DFT results

Calculations on Al₂MgO₄ spinel (-1% uniaxial deformation along [110]) with rigid-ion Morse (force field) yield a strain energy per atom of 0.664 meV atom⁻¹ and a σ (uniaxial, tension positive) of -2.290 GPa.